the fcc Cu Σ5(210)[001] symmetric tilt grain boundary with substitutional W (one W atom per 0.14 nm² of boundary, pulled along its normal at 0 K with the lateral lattice held, 30-site bicrystal 3.6 Å across at its narrowest with boundaries 12 Å apart, strain counted from the clean bicrystal's length, tension positive) was studied in DFT (r2SCAN), where its σn at ε = 0% equals -4.2 GPa, its σn at ε = 3% equals 2.6 GPa, its σn at ε = 6% equals 8.5 GPa, its σn at ε = 9% equals 13.1 GPa, its σn at ε = 12% equals 16.6 GPa and its σn at ε = 15% equals 19.1 GPa.